We ran PBE0-D3(BJ)//ωB97X-D3(BJ) on gaseous NbOCl2 (name: dichlorooxoniobium) (remark: not checked against measurements; a ground state's spin is unsure) and found that its adiabatic EA is 2.12 eV and its first VDE of the corresponding monoanion is 2.43 eV.
When gaseous SiH3(CF3) (name: (trifluoromethyl)silane) is calculated with CCSD(T)//ωB97X-D3(BJ) (remark: the ion is at best metastable), the adiabatic EA is -0.50 eV.